DFT results

SrBa$_{4}$Te$_{5}$ (space group I4/mmm, no. 139) by r2SCAN+rVV10 => modulus of rigidity 19.3 GPa, E-modulus 48.4 GPa, Poisson's ratio σ 0.26, density ρ 5.04 g cm⁻³, bulk modulus under hydrostatic loading 33.0 GPa, A$_{U}$ 1.5
NiSr$_{2}$P$_{2}$ (space group C2/m, no. 12) by r2SCAN meta-GGA => modulus of rigidity 41.4 GPa, E-modulus 102 GPa, Poisson's ratio σ 0.24, density ρ 4.40 g cm⁻³, bulk modulus under hydrostatic loading 65.0 GPa, A$_{U}$ 0.26